Simulation summary

* KCuSe (P63/mmc), (11-20) surface plane, 4.1 Å thick: HSE surface energy per unit area 0.3 J/m^2
* Y2AuZn (P4/mmm), V_Au[0], 32-atom simulation cell: LDA density of states N(E) averaged over approximately EF ± 0.4 eV 0.809 states/eV per atom
* Hf2NbVN4 (Cm), (010) surface plane, 6.2 Å thick: GGA-PBEsol density of states N(E) averaged over approximately EF ± 0.2 eV 0.487 states/eV per atom
* ordered V3Te0.5Se0.5 (Pm-3): HSEsol density of states N(E) averaged over approximately EF ± 0.4 eV 0.440 states/eV per atom
* Y2CF2 (P-3m1), (11-20) surface, 7.3 Å film: r2SCAN+D3(BJ) EA 1.6 eV
* Ba2VN3 (Cmcm): GGA-PBEsol calculated largest energy gap near the Fermi level 0.808 eV, calculated energy separation between the highest filled and lowest empty states 0.808 eV
* Mg3Ir2RhGa3 (P-62m), (10-10) surface, 6.3 Å film: GGA-PBEsol surface energy per unit area 1.7 J/m^2
* Nb2VMo (F-43m), (110) surface plane, 8.9 Å thick: r²SCAN surface energy per unit area 2.4 J/m^2
* Ge4Si11C (Pm), Mg_Si (site 9 of 11), 1/22 substitution: r²SCAN (remark: doubtful: the cell, or its vacuum, may be too small for this result) density of states N(E) averaged over approximately EF ± 0.4 eV 0.084 states/eV per atom
* Zr4Ti4Cu3Ag (Cm): PET-OMat-S (machine-learned potential) G_Hill 44.39 GPa, polycrystalline Young's modulus (Hill) 117.0 GPa, ω_max(Γ) of the simulation cell 267.0 cm-1, ΔH_mix relative to ZrTiAg (I4mm) and ZrTiCu (I4mm) 14.77 meV per atom, polycrystalline Poisson's ratio ν (Hill average) 0.318, longitudinal wave velocity of the polycrystalline aggregate 5.017 km s⁻¹
* Ta4Cr3WN4 (I4mm): GGA-PBEsol longitudinal wave velocity of the polycrystalline aggregate 6.482 km s⁻¹, polycrystalline transverse sound velocity 3.695 km s⁻¹, ΘD (elastic) 546.2 K
* Ba2CN2I2 (C2/m), neutral Ba vacancy, 28-atom cell, from the pure elements: HSE (remark: doubtful: it includes the strain energy of another functional's geometry) energy of formation 7.4 eV